With ωB97X-D3(BJ), we obtain for gaseous SnMe(NMe2)3⁺ (doublet, cation of: tris(dimethylamido)(methyl)tin) a Sn–C interatomic distance (central atom to ligand) of 2.103 Å, a min. Sn-N distance (centre to ligand) of 1.962 Å, a center-to-ligand d_max(Sn–N) of 2.212 Å, a smallest C–Sn–N bond angle of 102 degrees, a max. bond angle C-Sn-N of 125 degrees and a θ_min(N–Sn–N) of 94 degrees. Calculations on gaseous SnMe2I2 (name: diiododimethyltin) with ωB97X-D3(BJ) yield a Sn–C interatomic distance (central atom to ligand) of 2.119 Å, a Sn–I interatomic distance (central atom to ligand) of 2.643 Å, a carbon–tin–carbon angle of 117 degrees, a θ(C–Sn–I) of 108 degrees and an iodine–tin–iodine angle of 108 degrees. Calculations on gaseous SnMe2Cl2⁻ (doublet, anion of: dichlorodimethyltin) with ωB97X-D3(BJ) yield a Sn–C interatomic distance (central atom to ligand) of 2.158 Å, a Sn–Cl interatomic distance (central atom to ligand) of 2.575 Å, a carbon–tin–carbon angle of 107 degrees, a smallest C–Sn–Cl bond angle of 94 degrees, a max. bond angle C-Sn-Cl of 95 degrees and a chlorine–tin–chlorine angle of 164 degrees. Calculations on gaseous SnMe2I⁻ (singlet, anion of: iododimethyltin) with ωB97X-D3(BJ) yield a Sn–C interatomic distance (central atom to ligand) of 2.212 Å, a Sn–I distance of 2.854 Å, a carbon–tin–carbon angle of 93 degrees and a θ(C–Sn–I) of 93 degrees. With ωB97X-D3(BJ), we obtain for gaseous SnMe2F⁺ (singlet, cation of: fluorodimethyltin) a Sn–C interatomic distance (central atom to ligand) of 2.088 Å, a Sn–F distance of 1.885 Å, a carbon–tin–carbon angle of 145 degrees and a θ(C–Sn–F) of 108 degrees. Calculations on gaseous SnPh4 with PBE0-D3(BJ) yield a Sn-C bond distance, center to ligand of 2.135 Å, an IAO atomic charge at the Sn center of 1.09 e and an atoms-in-molecules (AIM) charge of the central Sn atom of 1.65 e. Calculations on gaseous SnMeI (name: iodo(methyl)tin) with ωB97X-D3(BJ) yield a Sn–C distance of 2.168 Å, a Sn–I distance of 2.685 Å and a θ(C–Sn–I) of 94 degrees. With ωB97X-D3(BJ), we obtain for gaseous SnMeBr2 (name: dibromo(methyl)tin) a Sn–C distance of 2.151 Å, a Sn–Br interatomic distance (central atom to ligand) of 2.475 Å, a bromine–tin–bromine angle of 106 degrees and a θ(Br–Sn–C) of 106 degrees. Calculations on gaseous Sn(CH2tBu)Cl3⁺ (doublet, cation of: trichloro(neopentyl)tin) with ωB97X-D3(BJ) (remark: the ion is at best metastable) yield a Sn–C interatomic distance (central atom to ligand) of 2.333 Å, a Sn–Cl interatomic distance (central atom to ligand) of 2.255 Å, a smallest C–Sn–Cl bond angle of 98 degrees, a max. bond angle C-Sn-Cl of 112 degrees, a θ_min(Cl–Sn–Cl) of 114 degrees and a largest angle subtended at Sn by two Cl atoms of 115 degrees. Calculations on gaseous Sn(dmp)2 (dmp: 3-dimethylaminopropyl) with PBE0-D3(BJ) yield a Sn-C bond distance, center to ligand of 2.241 Å, a shortest Sn–N bond distance between the central atom and a ligand of 2.609 Å, a longest Sn–N coordination distance at the Sn center of 2.637 Å, an IAO atomic charge at the Sn center of 0.38 e and an atoms-in-molecules (AIM) charge of the central Sn atom of 0.85 e. With PBE0-D3(BJ), we obtain for gaseous Sn(nPr)4 a Sn-C bond distance, center to ligand of 2.169 Å, an IAO atomic charge at the Sn center of 1.04 e and an atoms-in-molecules (AIM) charge of the central Sn atom of 1.53 e. Calculations on gaseous Sn(tBu)(NMe2)⁻ (doublet, anion of: (tert-butyl)(dimethylamido)tin) with ωB97X-D3(BJ) yield a Sn–C interatomic distance (central atom to ligand) of 2.266 Å, a Sn–N distance of 2.165 Å and a θ(C–Sn–N) of 92 degrees. Calculations on gaseous SnEtCl2⁻ (singlet, anion of: dichloro(ethyl)tin) with ωB97X-D3(BJ) yield a Sn–C interatomic distance (central atom to ligand) of 2.204 Å, a Sn–Cl interatomic distance (central atom to ligand) of 2.484 Å, a θ(C–Sn–Cl) of 93 degrees and a chlorine–tin–chlorine angle of 98 degrees. With ωB97X-D3(BJ), we obtain for gaseous SnMe3(NHMe) (name: trimethyl(methylamido)tin) a Sn–C interatomic distance (central atom to ligand) of 2.128 Å, a Sn–N distance of 2.032 Å, a θ_min(C–Sn–C) of 110 degrees, a largest angle subtended at Sn by two C atoms of 113 degrees, a smallest C–Sn–N bond angle of 106 degrees and a max. bond angle C-Sn-N of 110 degrees. Calculations on gaseous SnEtCl2⁺ (singlet, cation of: dichloro(ethyl)tin) with ωB97X-D3(BJ) yield a Sn–C interatomic distance (central atom to ligand) of 2.126 Å, a Sn–Cl interatomic distance (central atom to ligand) of 2.237 Å, a smallest C–Sn–Cl bond angle of 122 degrees, a max. bond angle C-Sn-Cl of 127 degrees and a chlorine–tin–chlorine angle of 111 degrees. Calculations on gaseous SnMe3⁺ (singlet, cation of: trimethyltin) with ωB97X-D3(BJ) yield a Sn–C interatomic distance (central atom to ligand) of 2.096 Å and a carbon–tin–carbon angle of 120 degrees.